First-principles data

We ran hybrid DFT (HSE06) on ordered Hf0.75Zr0.25O2 (P1) and found that its calculated least direct gap is 6.05 eV and its calculated band gap with spin-orbit coupling is 5.76 eV.